Computed values

At the r²SCAN+rVV10 level, Sn2La5OSe (space group P4/mmm) shows a modulus of elasticity in shear of 29.5 GPa, a Young's modulus E of 76.9 GPa, a Poisson's ratio of 0.30, a ρ_calc of 6.36 g/cm^3, a B of 64.0 GPa and an elastic anisotropy index Aᵁ of 0.43. In the lab, Ba2SiO4 (Pnma) shows a density of 5.48 g/cm³ (Eu2+-activated phosphor). According to r2SCAN, Ba2SiO4 (space group P21/m) has a modulus of elasticity in shear of 18.9 GPa, a Young's modulus E of 48.7 GPa, a Poisson's ratio of 0.29, a ρ_calc of 4.90 g/cm^3, a B of 27.5 GPa and an elastic anisotropy index Aᵁ of 2.9. According to r2SCAN, the calcium palladium gallium phosphide Ca2Pd7GaP3 (space group I-4m2) has a modulus of elasticity in shear of 35.2 GPa, a Young's modulus E of 96.8 GPa, a Poisson's ratio of 0.38, a ρ_calc of 7.52 g/cm^3, a B of 128 GPa and an elastic anisotropy index Aᵁ of 0.61. According to r2SCAN, the vanadium chromium silicide V4CrSi3 (space group I4/mcm) has a modulus of elasticity in shear of 131 GPa, a Young's modulus E of 320 GPa, a Poisson's ratio of 0.22, a ρ_calc of 5.57 g/cm^3, a B of 190 GPa and an elastic anisotropy index Aᵁ of 0.11. According to r2SCAN, Sc8IrGa2 intermetallic (space group C2/m) has a modulus of elasticity in shear of 35.6 GPa, a Young's modulus E of 92.6 GPa, a Poisson's ratio of 0.30, a ρ_calc of 4.95 g/cm^3, a B of 76.8 GPa and an elastic anisotropy index Aᵁ of 0.68. At the r2SCAN level, the cobalt nitride Co8N (space group Fm-3m) shows a modulus of elasticity in shear of 100 GPa, a Young's modulus E of 261 GPa, a Poisson's ratio of 0.30, a ρ_calc of 8.75 g/cm^3, a B of 221 GPa and an elastic anisotropy index Aᵁ of 0.29. At the r2SCAN level, SrRhPt intermetallic (space group Imma) shows a modulus of elasticity in shear of 59.2 GPa, a Young's modulus E of 154 GPa, a Poisson's ratio of 0.30, a ρ_calc of 11 g/cm^3, a B of 128 GPa and an elastic anisotropy index Aᵁ of 0.17. According to r2SCAN, CaBiTiP3O12 (space group R3c) has a modulus of elasticity in shear of 36.0 GPa, a Young's modulus E of 96.2 GPa, a Poisson's ratio of 0.34, a ρ_calc of 4.04 g/cm^3, a B of 96.5 GPa and an elastic anisotropy index Aᵁ of 1.4. At the r2SCAN level, the barium strontium protactinium oxide Ba3SrPa2O9 (space group C2) shows a modulus of elasticity in shear of 43.8 GPa, a Young's modulus E of 115 GPa, a Poisson's ratio of 0.31, a ρ_calc of 6.95 g/cm^3, a B of 101 GPa and an elastic anisotropy index Aᵁ of 0.09. According to r2SCAN, the magnesium iridium silicide MgIrSi (space group Pnma) has a modulus of elasticity in shear of 69.3 GPa, a Young's modulus E of 182 GPa, a Poisson's ratio of 0.31, a ρ_calc of 8.81 g/cm^3, a B of 158 GPa and an elastic anisotropy index Aᵁ of 0.24. According to r²SCAN+U, Mn11Ta4O21 (space group P-3c1) has a modulus of elasticity in shear of 51.3 GPa, a Young's modulus E of 139 GPa, a Poisson's ratio of 0.35, a ρ_calc of 6.50 g/cm^3, a B of 154 GPa and an elastic anisotropy index Aᵁ of 0.31. According to r²SCAN+U, Mn3O5F (space group C2/m) has a modulus of elasticity in shear of 95.1 GPa, a Young's modulus E of 247 GPa, a Poisson's ratio of 0.30, a ρ_calc of 4.96 g/cm^3, a B of 203 GPa and an elastic anisotropy index Aᵁ of 1.6. At the r2SCAN level, the rhodium iron silicide Rh2FeSi (space group I4/mmm) shows a modulus of elasticity in shear of 77.5 GPa, a Young's modulus E of 210 GPa, a Poisson's ratio of 0.35, a ρ_calc of 9.32 g/cm^3, a B of 239 GPa and an elastic anisotropy index Aᵁ of 2.0. According to r2SCAN, Al3CuIrNiZr3 (space group P-6) has a modulus of elasticity in shear of 72.9 GPa, a Young's modulus E of 188 GPa, a Poisson's ratio of 0.29, a ρ_calc of 7.44 g/cm^3, a B of 149 GPa and an elastic anisotropy index Aᵁ of 1.3. According to r2SCAN, Ca3ScPd4 intermetallic (space group P4/mmm) has a modulus of elasticity in shear of 26.5 GPa, a Young's modulus E of 70.5 GPa, a Poisson's ratio of 0.33, a ρ_calc of 5.96 g/cm^3, a B of 69.6 GPa and an elastic anisotropy index Aᵁ of 0.10. According to r²SCAN+U, the nickel platinum fluoride NiPt2F8 (space group C2/m) has a modulus of elasticity in shear of 23.3 GPa, a Young's modulus E of 62.2 GPa, a Poisson's ratio of 0.33, a ρ_calc of 7.17 g/cm^3, a B of 56.7 GPa and an elastic anisotropy index Aᵁ of 4.5.